DFT results

1. a-InGaZnO (In:Ga:Zn = 1:1:4), In atom (bonded to 4 O; to 5 O without the defect; 1.60 Å from the defect) at an O vacancy (charge +2; the missing O was bonded to 1 In and 3 Zn; nearest metals In at 1.6 Å, Zn at 2.5 Å, Zn at 2.5 Å, Zn at 2.7 Å and Ga at 3.0 Å): HSE06 on r2SCAN geometries (remark: such values missed their lab check, which had only other elements; a learned potential made the glass) quadrupole coupling C_Q of ¹¹⁵In 256 MHz
2. 3C-SiC (F-43m) with As on 0.926% of the C sites (4.5×10²⁰ cm⁻³), periodic array of neutral dopants, at the undoped r2SCAN lattice, no spin-orbit coupling: TASK on r2SCAN geometries (remark: not checked against measurements) number of free electrons per dopant 1
3. reaction 3 Ir(CH2CHCH2)3(g) + SiH2Cl2(g) → Ir3Si(s) + 9/2 CH3CHCH2(g) + 9/2 CH2CCH2(g) + 2 HCl(g): ωB97M-V with measured sublimation enthalpies and rev-vdW-DF2's formation energy of the solid (remark: this method missed its lab check) reaction enthalpy at 298 K 1.70 eV
4. gas-phase reaction Al(C2H5)2(MeCp) → Al(C2H5)(MeCp) + C2H5: rev-vdW-DF2//PBE0-D3(BJ) (remark: not checked against measurements) reaction enthalpy at 298 K 275.6 kJ/mol